First-principles data

Cu4Al3GaO8 (C2/m) was studied in r2SCAN, where its energy of mixing from CuAlO2 and CuGaO2 in the P63/mmc structure equals 7.714 meV/atom.